DFT results

amorphous SiO2 with 4.1 OH per nm², band of the antisymmetric Si-O stretch of OH bonded to Si (mixed with the bend of OH bonded to Si; one mode per cell) at the reacting site before the step O-H* + (O)2Hf(C5H5)(NMe2)* → (O)3Hf(C5H5)* + HNMe2 (earlier: HfCp(NMe2)3 binds at O-H and loses NMe2 as HNMe2, then the grafted group loses NMe2 as HNMe2 to another O-H), 1.5 nm² cell / rev-vdW-DF2 (remark: such values missed their lab check in r2SCAN+rVV10; one small patch, and a learned potential made the glass) / harmonic vibrational wavenumber ν̃ 1020 1/cm